DFT results

According to r2SCAN with semicore states, a Zn atom (bonded to 4 O at 1.89 to 2.05 Å) in Ga-Zn-O in the amorphous phase (Ga:Zn at. ratio 1:5) (non-defective cell, melt-quench realization 3) (remark: such values missed their lab check; a learned potential made the glass) has a quadrupole coupling C_Q of ⁶⁷Zn of -16.4 MHz.
According to r²SCAN, a Zn atom (bonded to 4 O; 3.63 Å from the defect) at an O vacancy (charge 0; the missing O was bonded to 2 Ga and 1 Zn; nearest metals Zn at 1.5 Å, Ga at 1.9 Å, Ga at 2.4 Å, Zn at 3.2 Å and Zn at 3.4 Å) in Ga-Zn-O in the amorphous phase (Ga:Zn at. ratio 1:2) (remark: such values missed their lab check; a learned potential made the glass) has a quadrupole coupling C_Q of ⁶⁷Zn of -14.6 MHz and a field-gradient asymmetry η of 0.54.